First-principles data

We ran HSE06 on neutral aluminum on the arsenic site (site 7 of 7) in ordered In₀.₃₇₅Al₀.₆₂₅P₀.₁₂₅As₀.₈₇₅ (Pm) (32-atom supercell, referenced to the pure elements) (remark: doubtful: it includes the strain energy of another functional's geometry) and found that its defect formation enthalpy ΔHf is 3.73 eV.